[r2SCAN + spin-orbit coupling + Boltzmann transport with a constant mean free path] Cs2AgAuCl6 [Fm-3m], r2SCAN structure (remark: not checked against measurements; without dispersion, so weakly bound layers or chains may lie too far apart): transverse Lorentz-force magnetoresistance Δρ/ρ (mean over three axes, B × MFP = 100 T nm) = 2.3 %, transverse Lorentz-force magnetoresistance Δρ/ρ (mean over three axes, B × MFP = 1000 T nm) = 46 %, orbital Δρ_∥/ρ_0 averaged over three axes at Bℓ = 100 T·nm = 0.52 %, orbital Δρ_∥/ρ_0 averaged over three axes at Bℓ = 1000 T·nm = 8.2 %
[HSE06 + Boltzmann transport with a constant mean free path] Ta₃B₄ [Immm], structure optimized with r2SCAN, axes chosen so that c > b > a (remark: not checked against measurements): transverse Lorentz-force magnetoresistance Δρ/ρ (mean over three axes, B × MFP = 100 T nm) = 1.7 %, transverse Lorentz-force magnetoresistance Δρ/ρ (mean over three axes, B × MFP = 1000 T nm) = 39 %, orbital Δρ_∥/ρ_0 averaged over three axes at Bℓ = 100 T·nm = 0.88 %, orbital Δρ_∥/ρ_0 averaged over three axes at Bℓ = 1000 T·nm = 16 %
[LAK + Boltzmann transport with a constant mean free path] orthorhombic SrNbO₃, r²SCAN geometry, a < c < b setting (remark: not checked against measurements): transverse Lorentz-force magnetoresistance Δρ/ρ (mean over three axes, B × MFP = 100 T nm) = 0.51 %, transverse Lorentz-force magnetoresistance Δρ/ρ (mean over three axes, B × MFP = 1000 T nm) = 13 %, orbital Δρ_∥/ρ_0 averaged over three axes at Bℓ = 100 T·nm = 0.24 %, orbital Δρ_∥/ρ_0 averaged over three axes at Bℓ = 1000 T·nm = 6.8 %
[r2SCAN + spin-orbit coupling + Boltzmann transport with a constant mean free path] SrMg₂Pd [Cmcm], r²SCAN geometry, a < c < b setting (remark: not checked against measurements): transverse Lorentz-force magnetoresistance Δρ/ρ (mean over three axes, B × MFP = 100 T nm) = 3.4 %, transverse Lorentz-force magnetoresistance Δρ/ρ (mean over three axes, B × MFP = 1000 T nm) = 69 %, orbital Δρ_∥/ρ_0 averaged over three axes at Bℓ = 100 T·nm = 1.2 %, orbital Δρ_∥/ρ_0 averaged over three axes at Bℓ = 1000 T·nm = 18 %
[LAK + Boltzmann transport with a constant mean free path] Hf5Sn4 [P63/mcm], r2SCAN structure (remark: not checked against measurements): transverse Lorentz-force magnetoresistance Δρ/ρ (mean over three axes, B × MFP = 100 T nm) = 4.7 %, transverse Lorentz-force magnetoresistance Δρ/ρ (mean over three axes, B × MFP = 1000 T nm) = 91 %, orbital Δρ_∥/ρ_0 averaged over three axes at Bℓ = 100 T·nm = 2.1 %, orbital Δρ_∥/ρ_0 averaged over three axes at Bℓ = 1000 T·nm = 27 %
[LAK + Boltzmann transport with a constant mean free path] SrRu₂P₂ [I4/mmm], relaxed using the r2SCAN functional (remark: not checked against measurements): transverse Lorentz-force magnetoresistance Δρ/ρ (mean over three axes, B × MFP = 100 T nm) = 0.35 %, transverse Lorentz-force magnetoresistance Δρ/ρ (mean over three axes, B × MFP = 1000 T nm) = 17 %, orbital Δρ_∥/ρ_0 averaged over three axes at Bℓ = 100 T·nm = 0.054 %, orbital Δρ_∥/ρ_0 averaged over three axes at Bℓ = 1000 T·nm = 1.7 %
[r2SCAN + Boltzmann transport with a constant mean free path] SrCd [Pm3̄m], relaxed using the r2SCAN functional (remark: not checked against measurements): transverse Lorentz-force magnetoresistance Δρ/ρ (mean over three axes, B × MFP = 100 T nm) = 1.5 %, transverse Lorentz-force magnetoresistance Δρ/ρ (mean over three axes, B × MFP = 1000 T nm) = 31 %, orbital Δρ_∥/ρ_0 averaged over three axes at Bℓ = 100 T·nm = 0.39 %, orbital Δρ_∥/ρ_0 averaged over three axes at Bℓ = 1000 T·nm = 7.3 %
[LAK + Boltzmann transport with a constant mean free path] SrPdIn₄ [Cmcm], r²SCAN geometry, a < c < b setting (remark: not checked against measurements): transverse Lorentz-force magnetoresistance Δρ/ρ (mean over three axes, B × MFP = 100 T nm) = 3.7 %, transverse Lorentz-force magnetoresistance Δρ/ρ (mean over three axes, B × MFP = 1000 T nm) = 72 %, orbital Δρ_∥/ρ_0 averaged over three axes at Bℓ = 100 T·nm = 1.4 %, orbital Δρ_∥/ρ_0 averaged over three axes at Bℓ = 1000 T·nm = 21 %
[LAK + Boltzmann transport with a constant mean free path] CaCu5-type SrCu₅ [P6/mmm], relaxed using the r2SCAN functional (remark: not checked against measurements): transverse Lorentz-force magnetoresistance Δρ/ρ (mean over three axes, B × MFP = 100 T nm) = 2.8 %, transverse Lorentz-force magnetoresistance Δρ/ρ (mean over three axes, B × MFP = 1000 T nm) = 56 %, orbital Δρ_∥/ρ_0 averaged over three axes at Bℓ = 100 T·nm = 1.3 %, orbital Δρ_∥/ρ_0 averaged over three axes at Bℓ = 1000 T·nm = 21 %
[r2SCAN + Boltzmann transport with a constant mean free path] La₄MgIr [F4̄3m], relaxed using the r2SCAN functional (remark: not checked against measurements): transverse Lorentz-force magnetoresistance Δρ/ρ (mean over three axes, B × MFP = 100 T nm) = 3.0 %, transverse Lorentz-force magnetoresistance Δρ/ρ (mean over three axes, B × MFP = 1000 T nm) = 88 %, orbital Δρ_∥/ρ_0 averaged over three axes at Bℓ = 100 T·nm = 1.1 %, orbital Δρ_∥/ρ_0 averaged over three axes at Bℓ = 1000 T·nm = 14 %
[r2SCAN + spin-orbit coupling + Boltzmann transport with a constant mean free path] Nb₂PdS₆ [C2/m], structure optimized with r2SCAN, axes chosen so that a > c > b (remark: not checked against measurements; without dispersion, so weakly bound layers or chains may lie too far apart; it has a gap, or nearly one, in some functional, so may be no metal): transverse Lorentz-force magnetoresistance Δρ/ρ (mean over three axes, B × MFP = 100 T nm) = 2.3 %, transverse Lorentz-force magnetoresistance Δρ/ρ (mean over three axes, B × MFP = 1000 T nm) = 55 %, orbital Δρ_∥/ρ_0 averaged over three axes at Bℓ = 100 T·nm = 2.9 %, orbital Δρ_∥/ρ_0 averaged over three axes at Bℓ = 1000 T·nm = 49 %
[PBEsol + Boltzmann transport with a constant mean free path] YCuP2 [P4/nmm], r2SCAN structure (remark: not checked against measurements): transverse Lorentz-force magnetoresistance Δρ/ρ (mean over three axes, B × MFP = 100 T nm) = 1.1 %, transverse Lorentz-force magnetoresistance Δρ/ρ (mean over three axes, B × MFP = 1000 T nm) = 42 %, orbital Δρ_∥/ρ_0 averaged over three axes at Bℓ = 100 T·nm = 0.26 %, orbital Δρ_∥/ρ_0 averaged over three axes at Bℓ = 1000 T·nm = 2.3 %
[HSE06 + Boltzmann transport with a constant mean free path] Ca₂Ni₁₂As₇ [P6̄], relaxed using the r2SCAN functional (remark: not checked against measurements): transverse Lorentz-force magnetoresistance Δρ/ρ (mean over three axes, B × MFP = 100 T nm) = 2.4 %, transverse Lorentz-force magnetoresistance Δρ/ρ (mean over three axes, B × MFP = 1000 T nm) = 72 %, orbital Δρ_∥/ρ_0 averaged over three axes at Bℓ = 100 T·nm = 1.4 %, orbital Δρ_∥/ρ_0 averaged over three axes at Bℓ = 1000 T·nm = 28 %
[r2SCAN + spin-orbit coupling + Boltzmann transport with a constant mean free path] Rh2As [Fm-3m], r2SCAN structure (remark: not checked against measurements): transverse Lorentz-force magnetoresistance Δρ/ρ (mean over three axes, B × MFP = 100 T nm) = 0.27 %, transverse Lorentz-force magnetoresistance Δρ/ρ (mean over three axes, B × MFP = 1000 T nm) = 14 %, orbital Δρ_∥/ρ_0 averaged over three axes at Bℓ = 100 T·nm = 0.064 %, orbital Δρ_∥/ρ_0 averaged over three axes at Bℓ = 1000 T·nm = 1.8 %
[r2SCAN + Boltzmann transport with a constant mean free path] Ta₅N₆ [P6₃/mcm], relaxed using the r2SCAN functional (remark: not checked against measurements): transverse Lorentz-force magnetoresistance Δρ/ρ (mean over three axes, B × MFP = 100 T nm) = 2.3 %, transverse Lorentz-force magnetoresistance Δρ/ρ (mean over three axes, B × MFP = 1000 T nm) = 39 %, orbital Δρ_∥/ρ_0 averaged over three axes at Bℓ = 100 T·nm = 1.0 %, orbital Δρ_∥/ρ_0 averaged over three axes at Bℓ = 1000 T·nm = 16 %
[r2SCAN + spin-orbit coupling + Boltzmann transport with a constant mean free path] SrRh₆As₄ [P6̄m2], relaxed using the r2SCAN functional (remark: not checked against measurements): transverse Lorentz-force magnetoresistance Δρ/ρ (mean over three axes, B × MFP = 100 T nm) = 1.2 %, transverse Lorentz-force magnetoresistance Δρ/ρ (mean over three axes, B × MFP = 1000 T nm) = 40 %, orbital Δρ_∥/ρ_0 averaged over three axes at Bℓ = 100 T·nm = 0.67 %, orbital Δρ_∥/ρ_0 averaged over three axes at Bℓ = 1000 T·nm = 15 %